First-principles data

We ran r2SCAN+rVV10 on a surface Ge atom (bonded to H and 3 Si; 2.0 Å below the adsorbate-free surface's top heavy atom) beside reacted SiH3(NiPr2) (split into C6H16ClNSi (with Cl from the slab, with no bond to the surface) and H (on Ge)) on Si0.5Ge0.5(100)-(2×1) with the dangling bond of every dimer atom saturated by one Cl (areal coverage of 0.82 per square nanometer) (remark: one random arrangement of the alloy; other products may be lower) and found that its Ge-H bond distance is 1.53 angstrom, its smallest bond length d(Ge–Si) is 2.40 angstrom and its maximum Ge–Si bond length is 2.46 angstrom.